DFT results

formula	symmetry	case	theory	remark	top zone-centre optical mode [cm^-1]
RuSi2Ti2	Immm	+1.6% equibiaxial strain in (001), other strain components zero	DFT-PBEsol	without LO-TO splitting	471
NbSe3TeW	P3m1	-	BEEF-vdW	without LO-TO splitting	286
GeHf	Pnma	-	PET-MAD-S 1.6 (machine-learned potential)	without LO-TO splitting	224
CdMg2O4Zn	R-3m	-	N12	without LO-TO splitting	610
Cd3SSe3Sn	R3m	under an applied pressure of 1 GPa	SevenNet-l3i5 (machine-learned potential)	without LO-TO splitting	208
Ge3O2Se4	P1	(010)-plane biaxial strain: +2.4%	DFT-PBEsol	without LO-TO splitting	744
GaInSTe	P-3m1	-1.5% equibiaxial strain in (0001), other strain components zero	rVV10	without LO-TO splitting	259
gallium niobate	F-43m	-	SevenNet-0 (machine-learned potential)	without LO-TO splitting	981